Calculated properties

baddeleyite (ZrO2), N-Ca pair (N_O–Ca_Zr), charge +2, spin 1/2, on the O site with 3 Zr at a mean 2.09 Å, about C1 symmetry, nucleus: Zr with 7 O at 2.04 to 2.32 Å, 3.12 Å from the atom with the most spin | PBEsol on HSE06 geometries (remark: the isotropic part is numerically unsure by about 3 MHz; the isotropic part lacks core polarization) | isotropic component of the ⁹¹Zr hyperfine tensor -18.2 MHz
HfZrO4 in Pc, Si-Si pair (Si_Hf–Si_Hf), polar orthorhombic phase, Hf and Zr in alternate (001) planes, charge +1, spin 1/2, about C1 symmetry, nucleus: Zr with 7 O at 2.04 to 2.33 Å, 2.33 Å from the atom with the most spin | PBEsol on HSE06 geometries (remark: a lower, rearranged state exists; the isotropic part is numerically unsure by about 3 MHz; the isotropic part lacks core polarization) | isotropic component of the ⁹¹Zr hyperfine tensor 5.38 MHz